outward H diffusion at Al3Ta(110) (Al-terminated) (H coverage 1.4 nm⁻², lowest-energy subsurface site (depth ≤ 2.15 Å) → lowest-energy adsorption site, no tunneling correction) was studied in BEEF-vdW + harmonic transition-state theory on rescaled rev-vdW-DF2 geometries and vibrations (remark: not checked against measurements), where its log₁₀ k (T = 200 °C, k in s⁻¹) equals 10.0, its log₁₀ k (T = 300 °C, k in s⁻¹) equals 10.5 and its log₁₀ k (T = 400 °C, k in s⁻¹) equals 10.9.
the gas-phase dissociative ionization e⁻ + Cu(acac)(CO) → Cu(CO)⁺ + acac + 2 e⁻ (acac: acetylacetonato) was studied in r²SCAN-D4//ωB97X-D3(BJ) (remark: not checked against measurements), where its thermodynamic energy threshold E_thr at 0 K equals 11.67 eV.